DFT results

Within optB88-vdW, a neutral silicon monovacancy (VSi) (site 7 of 8) in Ni3Pt5Si8 (Pm, monoclinic) (32-atom supercell) is found to have a density of states within about 0.4 eV of the Fermi level of 0.274 states/eV per atom.

The (010) surface of Ni3Pd2GeSi3 (Amm2, orthorhombic) (21.5 Å thick) was studied in DFT-PBEsol, where its work function equals 4.8 eV.

Manganese incorporated on the iridium sublattice (MnIr) in AlCoIrTi (F-43m, cubic) (1/8 substitution) was studied in AM05 (remark: doubtful: it includes the strain energy of another functional's geometry), where its substitution energy equals 1.0 eV.

Cd4S3Te (Cm, monoclinic) was studied in DFT-r2SCAN, where its mean electron mass equals 0.13 electron masses.

Within DFT-PBEsol, La2Hf2O5Se2 (I4/mmm) is found to have a volume of 18 Å³ per atom.

In2CuLiS4 (I-4, tetragonal) was studied in DFT-r2SCAN, where its theoretical widest gap near the Fermi level equals 1.150 eV and its theoretical gap between filled and empty levels equals 1.150 eV.

Within v2-sregTM, Bi4RuMn (P2/m, monoclinic) is found to have a net moment of 0.6 μB per atom.

FeCo2Pt5Ni2 (P4/mmm) was studied in DFT-r2SCAN, where its lattice constant a equals 2.699 Å and its lattice constant c equals 18.35 Å.

The (11-20) surface of NiLaO3 (R-3c, rhombohedral) (5.4 Å thick) was studied in HSEsol (remark: doubtful: this k-mesh is coarse for a metal), where its electron affinity equals 5.6 eV.

Within DFT-r2SCAN, SnLu2GeO7 (Imma, orthorhombic) is found to have a mean electron mass of 0.32 electron masses.

Within PET-OMAD-S (machine-learned potential), the (110) surface of WTa2C3 (I4/mmm, tetragonal) (8.8 Å thick) is found to have a surface energy of 1.4 J/m².

Cr substituting for Mn (site 2 of 2) in MnSb2Te4 (P-1) (1 in 4) was studied in DFT-r2SCAN (remark: not the ground state; doubtful: it includes the strain energy of another functional's geometry), where its substitution energy equals 0.6 eV.